Computed values

When monoclinic HfZrSnS2Te3Se in Cm, #8 is calculated with PBEsol (remark: doubtful: it includes the strain energy of another functional's geometry), the energy of mixing from HfZr2S2Te3Se and HfSn2S2Te3Se in the P1 structure is -9.302 meV/atom.

When LiCu2AgO4 in Pmm2 is calculated with optB88-vdW+U (remark: doubtful: it includes the strain energy of another functional's geometry), the energy of mixing from Cu3AgO4 and Li3AgO4 in the Pmmm structure is -75.20 meV/atom.